First-principles data

| crystal | space group | functional | result | experiment |
|---|---|---|---|---|
| Tl<sub>3</sub>UPu<sub>2</sub>Te<sub>6</sub> | C2/m | r2SCAN+rVV10 | size of the spin moment per uranium atom with spin-orbit interaction included 2.53 μ_B; size of the spin moment per plutonium atom with spin-orbit interaction included 4.85 μ_B | - |
| K<sub>2</sub>NaCdBr<sub>5</sub> | Cmc2<sub>1</sub> | r2SCAN+rVV10 | calculated band-gap energy 3.2 eV | - |
| LiAgPo | F-43m | HSE06 hybrid DFT | calculated direct gap E<sub>g</sub>^dir 0.46 eV; calculated E<sub>gap</sub> with SO coupling 0.00 eV | - |
| K<sub>2</sub>Na<sub>4</sub>Be<sub>2</sub>O<sub>5</sub> | P4<sub>2</sub>/mnm | r2SCAN meta-GGA | average QTAIM atomic volume of K 19.2 Å3; average QTAIM atomic volume of Na 8.6 Å3; average QTAIM atomic volume of Be 1.7 Å3; average QTAIM atomic volume of O 19.6 Å3 | - |
| NaBaYWO<sub>6</sub> | F-43m | HSE06 hybrid DFT | calculated band-gap energy 3.9 eV | - |
| cerussite (lead carbonate) | Pnma | r2SCAN shifted to the HSE06 gap | refractive index in the long-wavelength limit 1.96; high-frequency dielectric constant 3.86; refractive index at a wavelength of 589 nm 2.01; zero-frequency electronic birefringence Δn(0) 0.234; Δn at 589 nm 0.257; V-number 31 | refractive index 1.986 (cerussite, single crystal, at 589 nm, mean of the principal indices), size of the birefringence 0.274 (cerussite, single crystal, natural gem mineral) |
| K(H2SeO3)(HSeO3) | P21/c | r2SCAN+rVV10 | stiffness matrix element C<sub>44</sub> 13.3 GPa; stiffness matrix element C<sub>55</sub> 19.5 GPa; stiffness matrix element C<sub>66</sub> 25.9 GPa; stiffness matrix element C<sub>15</sub> 2.9 GPa; stiffness matrix element C<sub>25</sub> 2.3 GPa; stiffness matrix element C<sub>35</sub> 3.0 GPa | - |
| C<sub>18</sub>H<sub>12</sub>Br<sub>2</sub>MnN<sub>6</sub> | P-1 | r2SCAN+rVV10 | mean local plus induced spin moment per Mn atom 5 μ_B | - |
| Ru<sub>2</sub>IrGa<sub>4</sub> | I4/mmm | r2SCAN meta-GGA | ω<sub>p</sub> 4.50 eV; rms band velocity at the Fermi level 7.61 ×10⁵ m/s; ρλ 19.1 ×10⁻¹⁶ Ω m²; minimum unscreened plasma frequency 3.89 eV; largest principal value of ω<sub>p</sub> 4.78 eV; product of resistivity and electron mean free path along the most favourable axis 17.1 ×10⁻¹⁶ Ω m² | - |
| Mg<sub>2</sub>Ni<sub>3</sub>Sn | R-3m | r2SCAN meta-GGA | shear modulus 59.4 GPa; Young's modulus (Y) 152 GPa; ν 0.28; calculated density 6.34 g/cm^3; incompressibility K 116 GPa; A^U 0.38 | - |
| ordered Cs<sub>1.5</sub>K<sub>0.5</sub>O<sub>3</sub> | R-3c | r2SCAN meta-GGA | density of electronic states at ε<sub>F</sub> 1.04 per eV per atom | - |
| C<sub>12</sub>H<sub>14</sub>ClN<sub>5</sub>O<sub>4</sub> | P-1 | r2SCAN+rVV10 | average QTAIM atomic volume of C 7.0 Å3; average QTAIM atomic volume of H 5.6 Å3; average QTAIM atomic volume of O 15.8 Å3; average QTAIM atomic volume of N 14.5 Å3; average QTAIM atomic volume of Cl 27.0 Å3 | - |